First-principles data

## Ni20Zn3B6 (Fm-3m)
r2SCAN results
magnetic moment: 0.0 μB per atom

## Sc3AsSe2 (Immm)
r2SCAN results
300 K resistivity of 8-nm-wide square nanowires from r2SCAN, corrected for spin-orbit interaction where applicable: 29.8 μΩ-cm
r2SCAN Drude scattering time τ of electrons at 300 K, including any SOC correction: 9.0 fs
Ziman resistivity ρe-ph at T = 77 K (r²SCAN plus SOC correction, if any): 3.35 μΩ-cm
plasma energy ħω_p calculated with r2SCAN, including any SOC shift: 4.67 eV
d ln ρe-ph/dT at T = 300 K (r2SCAN, SOC-corrected where applicable): 0.369 % per K
ratio of the largest to the smallest principal resistivity: 1.54